Q: What does transition-state theory on r2SCAN+rVV10 give for bis(ethylcyclopentadienyl)ruthenium adsorbed on a full inhibitor layer of methanesulfonic acid (bound by MeSO3H → CH3SO3* + ½ H2; 5.7 per nm²), less one molecule per cell, on bare Ru(0001) (1.57 nm² cell) (remark: not checked against measurements; with estimated vibrations)?
A: The Arrhenius E<sub>a</sub> for molecular desorption at 250 °C is 0.75 eV, the log₁₀ of the Arrhenius prefactor for desorption of the intact molecule, in s⁻¹, at 250 °C is 18.2, the decadic logarithm of the molecular desorption rate constant in s⁻¹ at 150 °C is 9.3, the decadic logarithm of the molecular desorption rate constant in s⁻¹ at 250 °C is 11.0 and the decadic logarithm of the molecular desorption rate constant in s⁻¹ at 350 °C is 12.2.

Q: What does transition-state theory on rev-vdW-DF2//r2SCAN+rVV10 give for tetrakis(dimethylamido)hafnium adsorbed on a full inhibitor layer of aniline (bound by aniline + OH* → C6H6N* + H2O; 2.3 per nm²), less one molecule per cell, on hydroxylated monoclinic ZrO2(-111), with 4.5 bridging OH per nm² (1.33 nm² cell) (remark: not checked against measurements; with estimated vibrations)?
A: The Arrhenius E<sub>a</sub> for molecular desorption at 250 °C is 0.79 eV, the decadic logarithm of the molecular desorption rate constant in s⁻¹ at 150 °C is 9.6, the decadic logarithm of the molecular desorption rate constant in s⁻¹ at 250 °C is 11.4 and the decadic logarithm of the molecular desorption rate constant in s⁻¹ at 350 °C is 12.7.